Computed values

Q: What does optB88-vdW on rev-vdW-DF2 geometries give for an ordered monolayer of the carboxylic acid C12H24O3 (R-COOH → RCOO* + ½ H2, R = 11-hydroxyundecyl) on bare Pt(111) (4.28 molecules per nm², 2 per cell) (remark: this kind of calculation missed its lab check; such changes were mostly too negative; noisy by about 0.05 eV)?
A: The coating-induced work function change is -2.40 eV.

Task: estimate the optB88-vdW on rev-vdW-DF2 geometries result for an ordered monolayer of the thiol C11H24S (R-SH → RS* + ½ H2, R = undecyl) on uncoated NiAl(110) substrate (packing density 3.46 molecules/nm², 2 per supercell) (remark: this kind of calculation missed its lab check; such changes were mostly too negative; noisy by about 0.05 eV).
Answer: coating-induced work function change -1.03 eV

Task: estimate the optB88-vdW on rev-vdW-DF2 geometries result for an ordered monolayer of the aminosilane C8H21NSi (O-H* + R-SiMe2(NMe2) → O-SiMe2R* + HNMe2, R = butyl) on Si(111), with one OH on each top Si atom (packing density 2.61 molecules/nm², 1 per supercell) (remark: this kind of calculation missed its lab check; such changes were mostly too negative).
Answer: work function change upon coating (vacuum level shift, no band bending) -0.18 eV

Task: estimate the BEEF-vdW on rev-vdW-DF2 geometries result for an ordered monolayer of the amine C8H19N (R-NH2 → RNH2*, R = octyl) on bare monoclinic ZrO2(001) (3.73 molecules per nm², 1 per cell) (remark: this kind of calculation missed its lab check; such changes were mostly too negative; the surface may rebuild to a lower form).
Answer: work function change upon coating (vacuum level shift, no band bending) -2.32 eV